Computed values

PBEsol on rescaled r2SCAN geometries predicts that B trapped at a vacancy of Al in CuAl2 [I4/mcm] (remark: not checked against measurements) has a log₁₀(N$_{vac}$/N$_{host}$) for a trapped B fraction of 0.5 at T = 100 °C of -8.4, a log₁₀(N$_{vac}$/N$_{host}$) for a trapped B fraction of 0.5 at T = 400 °C of -4.7 and a log₁₀(N$_{vac}$/N$_{host}$) for a trapped B fraction of 0.5 at T = 800 °C of -3.0.